Calculated properties

Task: estimate the r2SCAN-D4/SMD//B3LYP-D4 result for Si–O bond cleavage in SiF3-OAl(OH)2(H2O) (aluminum silicate cluster model) by HF with H3O⁺ in aqueous solution (3 further explicit waters, etchant at 1 mol/L, its parts already together, associative path) (remark: this method missed its lab check; the metal has fewer neighbors than in many solids, so may react far more easily than its film; the metal may hold too few waters; forms with a further bridge, which can be much lower, were left out).
Answer: ΔG‡(25 °C, largest rise from reactants or any earlier minimum) 50.2 kJ/mol and log10(k_Eyring/s⁻¹) per bond at 25 °C with 1 mol/L pre-associated etchant 4.0

Task: estimate the r2SCAN-D4/SMD//B3LYP-D4 result for Si–O bond cleavage in SiF3-OSiH3 (a cluster model of SiO2) by HF2⁻ in aqueous solution (4 further explicit waters, etchant at 1 mol/L, an alternative to the lowest path found, associative path) (remark: this method missed its lab check).
Answer: ΔG‡(25 °C, largest rise from reactants or any earlier minimum) 31.0 kJ/mol

Task: estimate the LC-ωPBE-D3(BJ)/SMD//B3LYP-D4 result for H2O2 oxidation of the Si–H bond of the Si model cluster Si(SiH3)3–H in water (4 further explicit waters, etchant at 1 mol/L, multistep oxidation) (remark: this method missed its lab check).
Answer: ΔG‡(25 °C, largest rise from reactants or any earlier minimum) 165.7 kJ/mol and log₁₀(k_TST/s⁻¹) per bond (25 °C, [etchant] = 1 M) -16.2

Q: What does LC-ωPBE-D3(BJ)/SMD//B3LYP-D4 give for the aqueous cleavage of the Si-N bond of Si(OPO(OH)2)(OH)2-NHSiH3 (a cluster model of nitride in phosphoric acid) by H2PO4⁻ (3 further explicit waters, etchant at 1 mol/L, associative path) (remark: this method missed its lab check; ωB97M-V's Si-N barriers are far below those from measured etch rates)?
A: The ΔG‡(25 °C, largest rise from reactants or any earlier minimum) is 35.7 kJ/mol and the log₁₀(k_TST/s⁻¹) per bond (25 °C, [etchant] = 1 M) is 6.5.

Task: estimate the PBE0-D3(BJ)/SMD//B3LYP-D4 result for HF-induced splitting of Ti(OH)2F-OTi(OH)3 (TiO2 model cluster) at its Ti–O bond under aqueous conditions (3 further explicit waters, etchant at 1 mol/L, a path on which the metal first binds the new group) (remark: this method missed its lab check; the metal has fewer neighbors than in many solids, so may react far more easily than its film; the metal may hold too few waters; ωB97M-V's barriers on metals are below measured ones; forms with a further bridge, which can be much lower, were left out).
Answer: ΔG‡(25 °C, largest rise from reactants or any earlier minimum) 50.2 kJ/mol and log₁₀(k_TST/s⁻¹) per bond (25 °C, [etchant] = 1 M) 4.0

Q: What does ωB97M-V/C-PCM//B3LYP-D4 give for the SiF3-OAl(OH)3⁻ Si-O bond cleaved by HF2⁻ in water (cluster model of Al silicate) (3 further explicit waters, etchant at 1 mol/L, an alternative to the lowest path found, associative path) (remark: this method missed its lab check; continuum solvation is poor at so high a charge; the metal has fewer neighbors than in many solids, so may react far more easily than its film; the metal may hold too few waters; forms with a further bridge, which can be much lower, were left out)?
A: The ΔG‡(25 °C, largest rise from reactants or any earlier minimum) is 49.4 kJ/mol.

Q: What does r2SCAN-D4/SMD//B3LYP-D4 give for H3PO4-induced splitting of Si(OSiH3)(OH)2-OSiH3 (SiO2 model cluster) at its Si–O bond under aqueous conditions (6 further explicit waters, etchant at 1 mol/L, an alternative to the lowest path found, associative path) (remark: this method missed its lab check)?
A: The ΔG‡(25 °C, largest rise from reactants or any earlier minimum) is 62.5 kJ/mol.

Task: estimate the ωB97M-V/C-PCM//B3LYP-D4 result for the aqueous cleavage of the Si-N bond of Si(OSi(OH)3)(OH)2-NHSiH3 (a cluster model of nitride with silica on it) by H2F3⁻ (3 further explicit waters, etchant at 1 mol/L, associative path) (remark: this method missed its lab check; ωB97M-V's Si-N barriers are far below those from measured etch rates).
Answer: ΔG‡(25 °C, largest rise from reactants or any earlier minimum) 40.6 kJ/mol and log₁₀(k_TST/s⁻¹) per bond (25 °C, [etchant] = 1 M) 5.7

Q: What does PBE0-D3(BJ)/SMD//B3LYP-D4 give for the aqueous reaction in which HF breaks the Ge-Ge bond of the Ge model cluster Ge(OH)F2-GeH3 (3 further explicit waters, etchant at 1 mol/L, associative path) (remark: this method missed its lab check; ωB97M-V's barriers for Ge and SiGe are far above those from measured etch rates)?
A: The ΔG‡(25 °C, largest rise from reactants or any earlier minimum) is 195.6 kJ/mol and the log₁₀(k_TST/s⁻¹) per bond (25 °C, [etchant] = 1 M) is -21.5.

Q: What does ωB97M-V/C-PCM//B3LYP-D4 give for the aqueous cleavage of the Si-N bond of SiF3-N(SiH3)2 (a cluster model of silicon nitride) by water (helped by H2PO4⁻) (3 further explicit waters, etchant at 1 mol/L, an alternative to the lowest path found, associative path) (remark: this method missed its lab check; ωB97M-V's Si-N barriers are far below those from measured etch rates)?
A: The ΔG‡(25 °C, largest rise from reactants or any earlier minimum) is 60.7 kJ/mol.

Task: estimate the PBE0-D3(BJ)/SMD//B3LYP-D4 result for Si-Si scission of Si(OH)3-SiH2BH3⁻ by OH⁻, aqueous phase, B:Si cluster model (3 further explicit waters, etchant at 1 mol/L, an alternative to the lowest path found, associative path) (remark: this method missed its lab check; continuum solvation is poor at so high a charge).
Answer: ΔG‡(25 °C, largest rise from reactants or any earlier minimum) 89.3 kJ/mol

Task: estimate the ωB97M-V/C-PCM//B3LYP-D4 result for Ga–N bond cleavage in GaF2(H2O)-NHGa(OH)2(H2O) (a cluster model of GaN) by HF2⁻ in aqueous solution (3 further explicit waters, etchant at 1 mol/L, a path on which the metal first binds the new group) (remark: this method missed its lab check; rough, as its top isn't a saddle; the metal has fewer neighbors than in many solids, so may react far more easily than its film; the metal may hold too few waters; ωB97M-V's barriers on metals are below measured ones; forms with a further bridge, which can be much lower, were left out).
Answer: ΔG‡(25 °C, largest rise from reactants or any earlier minimum) 44.1 kJ/mol and log₁₀(k_TST/s⁻¹) per bond (25 °C, [etchant] = 1 M) 5.1

Q: What does ωB97M-V/C-PCM//B3LYP-D4 give for Ge–O bond cleavage in Ge(OH)F2-OGe(OH)3 (a cluster model of GeO2) by HF2⁻ in aqueous solution (3 further explicit waters, etchant at 1 mol/L, an alternative to the lowest path found, associative path) (remark: this method missed its lab check)?
A: The ΔG‡(25 °C, largest rise from reactants or any earlier minimum) is 36.9 kJ/mol.

Task: estimate the r2SCAN-D4/SMD//B3LYP-D4 result for the aqueous-phase reaction in which peroxyacetic acid oxidizes the Si–H bond of the silicon model cluster SiH2(SiH3)–H (3 further explicit waters, etchant at 1 mol/L, an alternative to the lowest path found, multistep oxidation) (remark: this method missed its lab check).
Answer: ΔG‡(25 °C, largest rise from reactants or any earlier minimum) 117.6 kJ/mol

Task: estimate the PBE0-D3(BJ)/SMD//B3LYP-D4 result for water attack on Si(OH)3-F with Si–F bond rupture in aqueous media (no further explicit waters, etchant at 1 mol/L, associative path) (remark: this method missed its lab check).
Answer: ΔG‡(25 °C, largest rise from reactants or any earlier minimum) 130.6 kJ/mol and log₁₀(k_TST/s⁻¹) per bond (pure H₂O, 25 °C) -10.1

Task: estimate the LC-ωPBE-D3(BJ)/SMD//B3LYP-D4 result for the oxidation of the Ge–Si bond in SiGe (modeled as a GeH(OH)2-SiH3 cluster) by H2O2 together with F⁻ in aqueous solution (3 further explicit waters, etchant at 1 mol/L, its parts already together, an alternative to the lowest path found, multistep oxidation) (remark: this method missed its lab check; rough, as a constrained structure stands in for a saddle; ωB97M-V's barriers for Ge and SiGe are far above those from measured etch rates).
Answer: ΔG‡(25 °C, largest rise from reactants or any earlier minimum) 120.6 kJ/mol

Q: What does ωB97M-V/SMD//B3LYP-D4 give for H3PO4-induced splitting of SiF3-OSi(OH)3 (SiO2 model cluster) at its Si–O bond under aqueous conditions (6 further explicit waters, etchant at 1 mol/L, an alternative to the lowest path found, associative path) (remark: this method missed its lab check)?
A: The ΔG‡(25 °C, largest rise from reactants or any earlier minimum) is 44.1 kJ/mol.

Task: estimate the DLPNO-CCSD(T)/CBS//B3LYP-D4 plus ωB97M-V/SMD solvation result for HF-induced splitting of In(OH)2(H2O)-PH2 (InP model cluster) at its In–P bond under aqueous conditions (1 further explicit water, etchant at 1 mol/L, an alternative to the lowest path found, a path on which the metal first binds the new group) (remark: this method missed its lab check; the metal has fewer neighbors than in many solids, so may react far more easily than its film; the metal may hold too few waters; ωB97M-V's barriers on metals are below measured ones).
Answer: ΔG‡(25 °C, largest rise from reactants or any earlier minimum) 97.6 kJ/mol

Task: estimate the DLPNO-CCSD(T)/CBS//B3LYP-D4 plus ωB97M-V/SMD solvation result for acid hydrolysis of the Si–O bond in the SiO2 cluster model Si(OSiH3)F2-OSiH3 by aqueous H3O⁺ (1 further explicit water, etchant at 1 mol/L, associative path) (remark: this method missed its lab check; with so few waters the barrier may be far off).
Answer: ΔG‡(25 °C, largest rise from reactants or any earlier minimum) 111.1 kJ/mol and log₁₀(k_TST/s⁻¹) per bond (25 °C, [etchant] = 1 M) -6.7

Task: estimate the r2SCAN-D4/SMD//B3LYP-D4 result for the aqueous oxidation of the Si-H bond of SiH(SiH3)F-H (a cluster model of silicon) by peracetic acid (3 further explicit waters, etchant at 1 mol/L, multistep oxidation) (remark: this method missed its lab check).
Answer: ΔG‡(25 °C, largest rise from reactants or any earlier minimum) 39.1 kJ/mol and log₁₀(k_TST/s⁻¹) per bond (25 °C, [etchant] = 1 M) 5.9

Task: estimate the PBE0-D3(BJ)/SMD//B3LYP-D4 result for the aqueous cleavage of the Si-Si bond of SiHF-Si on an edge of a ten-atom cage cut from silicon and capped with H, as on a (100) face (a cluster model of silicon) by water (helped by H3PO4) (3 further explicit waters, etchant at 1 mol/L, associative path) (remark: this method missed its lab check).
Answer: ΔG‡(25 °C, largest rise from reactants or any earlier minimum) 85.3 kJ/mol and log₁₀(k_TST/s⁻¹) per bond (25 °C, [etchant] = 1 M) -2.1

Task: estimate the ωB97M-V/SMD//B3LYP-D4 result for the oxidation of edge-site Si(OH)-H at its Si-H bond on a Si₁₀ cage cluster capped with H (a model of the silicon (100) surface) by H2O2 in the presence of HCl in water (3 further explicit waters, etchant at 1 mol/L, its parts already together, multistep oxidation) (remark: this method missed its lab check).
Answer: ΔG‡(25 °C, largest rise from reactants or any earlier minimum) 110.9 kJ/mol and log10(k_Eyring/s⁻¹) per bond at 25 °C with 1 mol/L pre-associated etchant -6.6

Q: What does PBE0-D3(BJ)/SMD//B3LYP-D4 give for HCl-induced splitting of Zr(OH)2F-OZr(OH)3 (ZrO2 model cluster) at its Zr–O bond under aqueous conditions (3 further explicit waters, etchant at 1 mol/L, its parts already together, a path on which the metal first binds the new group) (remark: this method missed its lab check; the metal has fewer neighbors than in many solids, so may react far more easily than its film; the metal may hold too few waters; ωB97M-V's barriers on metals are below measured ones; forms with a further bridge, which can be much lower, were left out)?
A: The Gibbs free energy barrier at 25 °C (largest rise from the reactants or any preceding minimum, including off-path minima) is 48.6 kJ/mol and the log10(k_Eyring/s⁻¹) per bond at 25 °C with 1 mol/L pre-associated etchant is 4.3.

Task: estimate the PBE0-D3(BJ)/SMD//B3LYP-D4 result for the aqueous cleavage of the Si-Ge bond of SiH2-Ge on an edge of a ten-atom cage cut from silicon and capped with H, as on a (100) face, with Si elsewhere (a cluster model of SiGe) by water (3 further explicit waters, in pure water, an alternative to the lowest path found, associative path) (remark: this method missed its lab check; rough, as a constrained structure stands in for a saddle; a structure keeps a stray imaginary mode; ωB97M-V's barriers for Ge and SiGe are far above those from measured etch rates).
Answer: ΔG‡(25 °C, largest rise from reactants or any earlier minimum) 111.0 kJ/mol

Q: What does LC-ωPBE-D3(BJ)/SMD//B3LYP-D4 give for the aqueous cleavage of the Ga-O bond of Ga(OH)2(H2O)-OZn(OH)(H2O)2 (a cluster model of an oxide of In, Ga, Zn or Sn, such as IGZO or ITO) by HF with H3O⁺ (3 further explicit waters, etchant at 1 mol/L, its parts already together, a path on which the metal first binds the new group) (remark: this method missed its lab check; the metal has fewer neighbors than in many solids, so may react far more easily than its film; the metal may hold too few waters; ωB97M-V's barriers on metals are below measured ones; forms with a further bridge, which can be much lower, were left out)?
A: The ΔG‡(25 °C, largest rise from reactants or any earlier minimum) is 48.0 kJ/mol and the log10(k_Eyring/s⁻¹) per bond at 25 °C with 1 mol/L pre-associated etchant is 4.4.

Task: estimate the LC-ωPBE-D3(BJ)/SMD//B3LYP-D4 result for the aqueous oxidation of the Si-Si bond of SiH(OH)-SiH2 in the ring SiH(OH)(SiH2)3 (a cluster model of amorphous silicon) by H2O2 (3 further explicit waters, etchant at 1 mol/L, an alternative to the lowest path found, one-step oxidation) (remark: this method missed its lab check).
Answer: ΔG‡(25 °C, largest rise from reactants or any earlier minimum) 95.8 kJ/mol

Q: What does LC-ωPBE-D3(BJ)/SMD//B3LYP-D4 give for the reaction Si(OSiH3)(OH)2-OH + HF + HCl (aq, Si-O cleavage, SiO2 cluster model) (3 further explicit waters, etchant at 1 mol/L, its parts already together, an alternative to the lowest path found, associative path) (remark: this method missed its lab check)?
A: The ΔG‡(25 °C, largest rise from reactants or any earlier minimum) is 60.6 kJ/mol.

Q: What does LC-ωPBE-D3(BJ)/SMD//B3LYP-D4 give for the Ge–Ge bond-breaking reaction between water and Ge(OH)3-GeH3 (a cluster representing germanium) under aqueous conditions with H3PO4 as the assisting species (3 further explicit waters, etchant at 1 mol/L, an alternative to the lowest path found, associative path) (remark: this method missed its lab check; ωB97M-V's barriers for Ge and SiGe are far above those from measured etch rates)?
A: The ΔG‡(25 °C, largest rise from reactants or any earlier minimum) is 181.1 kJ/mol.

Task: estimate the ωB97M-V/C-PCM//B3LYP-D4 result for the nucleophilic cleavage by F⁻ of the Si–N bond in the Si(NH2)3-NH2 cluster model of Si3N4 in aqueous media (4 further explicit waters, etchant at 1 mol/L, associative path) (remark: this method missed its lab check; ωB97M-V's Si-N barriers are far below those from measured etch rates).
Answer: ΔG‡(25 °C, largest rise from reactants or any earlier minimum) 61.3 kJ/mol and log₁₀(k_TST/s⁻¹) per bond (25 °C, [etchant] = 1 M) 2.1

Task: estimate the LC-ωPBE-D3(BJ)/SMD//B3LYP-D4 result for the aqueous cleavage of the Si-C bond of Si(OH)2-CH2 in the ring Si(OH)2CH2(SiH2CH2) (a cluster model of SiC or SiCO) by water (3 further explicit waters, in pure water, an alternative to the lowest path found, associative path) (remark: this method missed its lab check).
Answer: ΔG‡(25 °C, largest rise from reactants or any earlier minimum) 135.7 kJ/mol

Q: What does PBE0-D3(BJ)/SMD//B3LYP-D4 give for H3PO4-induced splitting of HfF3-OHf(OH)3 (HfO2 model cluster) at its Hf–O bond under aqueous conditions (3 further explicit waters, etchant at 1 mol/L, a path on which the metal first binds the new group) (remark: this method missed its lab check; the metal has fewer neighbors than in many solids, so may react far more easily than its film; the metal may hold too few waters; ωB97M-V's barriers on metals are below measured ones; forms with a further bridge, which can be much lower, were left out)?
A: The ΔG‡(25 °C, largest rise from reactants or any earlier minimum) is 44.1 kJ/mol and the log₁₀(k_TST/s⁻¹) per bond (25 °C, [etchant] = 1 M) is 5.1.

Q: What does ωB97M-V/C-PCM//B3LYP-D4 give for the Sc–O cleavage reaction Sc(OH)2(H2O)–OSi(OH)3 + H2O2 in water (scandium silicate cluster model, O–O bond unbroken) (3 further explicit waters, etchant at 1 mol/L, an alternative to the lowest path found, a path on which the metal first binds the new group) (remark: this method missed its lab check; rough, as a constrained structure stands in for a saddle; the metal has fewer neighbors than in many solids, so may react far more easily than its film; the metal may hold too few waters; ωB97M-V's barriers on metals are below measured ones; forms with a further bridge, which can be much lower, were left out)?
A: The ΔG‡(25 °C, largest rise from reactants or any earlier minimum) is 61.8 kJ/mol.